DFT results

r2SCAN+rVV10 predicts that the reaction Ga-O + H2O → Ga-OH + H-O of one molecule with one Ga-O bond in amorphous InGaZnO4 (at one 1.91 Å bond picked for a low transition state, with the attacked Ga bonded to 5 O, and the leaving O to 2 Ga and 1 In at angles of 104° and 105° to the bond, with the molecule beside it, before it reacts) (remark: a learned potential made the glass; other bonds change too) has a Ga–O distance for the scissile bond (attacked to departing atom) of 1.95 Å, a distance of the molecule's oxygen atom from the attacked gallium atom of 2.96 Å, a d(O_molecule–H_transferred) of 1.00 Å and an O···H distance (leaving atom to transferred atom) of 1.59 Å.